Calculated properties

Within HSE06 hybrid DFT, the Bi_Sn defect in Na2CoSnO4 (P2/m) (sublattice concentration 1/4) (remark: doubtful: it includes the strain energy of another functional's geometry) is found to have a substitution energy of 3.3 eV.

The P_Sb defect (site 1 of 3) in In7AlAs5Sb3 (Pm) (sublattice concentration 1/6) was studied in HSE06 hybrid DFT, where its substitution energy equals -0.1 eV.

The Ge_O defect (site 3 of 3) in calcium metavanadate (CaV2O6) (C2/m) (sublattice concentration 1/18) was studied in SCAN (remark: doubtful: it includes the strain energy of another functional's geometry), where its substitution energy equals 4.9 eV.

The Li_Ta defect in M-type gadolinium tantalate (C2/c) (sublattice concentration 1/4) was studied in r2SCAN meta-GGA, where its substitution energy equals 12.5 eV.

The Cd_Cu defect in CaCuAs (P31m) (sublattice concentration 1/9) was studied in PET-OMat-S (machine-learned potential), where its substitution energy equals 0.3 eV.

Within HSE06 hybrid DFT, the Zn_Cd defect in K2CaCdSb2 (P-4m2) (sublattice concentration 1/4) is found to have a substitution energy of 0.4 eV.

The Ga_Si defect (site 2 of 2) in ScSi2NbO8 (I-4) (sublattice concentration 1/4) was studied in DFT (PBEsol), where its substitution energy equals 4.5 eV.

The Se_P defect (next to 1 B) in Al2BP2As (P3m1) (sublattice concentration 1/18) was studied in rSCAN (remark: doubtful: it includes the strain energy of another functional's geometry), where its substitution energy equals 1.0 eV.

S substituting for N in Ti4C3N (Pm-3m) (1 in 4) was studied in MACE-MPA-0 (machine-learned potential), where its substitution energy equals 1.5 eV.

Within r2SCAN meta-GGA, the Nb_S defect (site 1 of 2) in Bi2S3O12 (C2/c) (sublattice concentration 1/6) is found to have a substitution energy of -1.7 eV.

Within r2SCAN meta-GGA, the Zn_Zr defect in baddeleyite (zirconium oxide) (sublattice concentration 1/8) is found to have a substitution energy of 10.9 eV.

The Te_Se defect in Tl3VSe4 (I-43m) (sublattice concentration 1/16) was studied in PET-OMat-S (machine-learned potential), where its substitution energy equals 0.5 eV.

The Zn_Pd defect (site 3 of 4) in keithconnite (Pd20Te7) (sublattice concentration 1/20) was studied in SG4 (remark: doubtful: it includes the strain energy of another functional's geometry), where its substitution energy equals 0.1 eV.

Within HSE06 hybrid DFT, the Fe_V defect in α-vanadia (sublattice concentration 1/8) (remark: doubtful: it includes the strain energy of another functional's geometry) is found to have a substitution energy of 6.3 eV.

Within WC, the Fe_Se defect in strontium selenite (SrSeO3) (Pnma) (sublattice concentration 1/8) (remark: doubtful: it includes the strain energy of another functional's geometry) is found to have a substitution energy of -0.3 eV.

Within BEEF-vdW, the Bi_Ge defect in stannite CZGS (sublattice concentration 1/4) is found to have a substitution energy of 1.2 eV.

The P_S defect in Ag2MnGeS4 (I-4) (sublattice concentration 1/16) was studied in r2SCAN meta-GGA, where its substitution energy equals 1.6 eV.

The Sn_Ga defect in CaAg2Ga2 (I4/mmm) (sublattice concentration 1/18) was studied in PET-OMat-S (machine-learned potential), where its substitution energy equals 0.1 eV.

The Cd_In defect (site 5 of 7) in In7P6Sb (Cm) (sublattice concentration 1/21) was studied in r²SCAN+rVV10 (remark: doubtful: it includes the strain energy of another functional's geometry), where its substitution energy equals 0.3 eV.

Hf substituting for Nb in Ti4NbAl11 (P4mm) (1 in 4) was studied in r2SCAN meta-GGA, where its substitution energy equals 0.3 eV.

The As_Ge defect (next to 2 Ir and 2 Ni) in La2Ni3IrGe4 (Cmm2) (sublattice concentration 1/12) was studied in BEEF-vdW (remark: doubtful: it includes the strain energy of another functional's geometry), where its substitution energy equals -0.2 eV.

In substituting for Al in Co2Al2Si (P-3m1) (1 in 12) was studied in r2SCAN meta-GGA, where its substitution energy equals 1.3 eV.

The Lu_Ta defect (site 2 of 2) in 4H(b)-tantalum diselenide (sublattice concentration 1/12) was studied in r2SCAN meta-GGA (remark: doubtful: it includes the strain energy of another functional's geometry), where its substitution energy equals -1.0 eV.

Within MACE-MPA-0+D3(BJ) (machine-learned potential), the As_Te defect (next to 3 Cd and 1 Mg) in Mg2Cd2STe3 (P1) (sublattice concentration 1/12) is found to have a substitution energy of 0.9 eV.